SiO2/Si3N4, Si atom (bonded to 4 N at 1.71 to 2.03 Å; 2.7 Å from the defect's centre; 2.1 Å into the amorphous Si3N4 from the interface) at an O vacancy (charge +2; 0.4 Å into the amorphous Si3N4 from the interface) in a stack / HSE06 ΔSCF (remark: atoms' shifts narrowly missed their lab check; one small model of the interface; the frozen core made Si's shifts 12% too large in test molecules) / ΔE_B(Si 2p) referenced to the average line position inside the a-Si3N4 layer without the defect 2.05 eV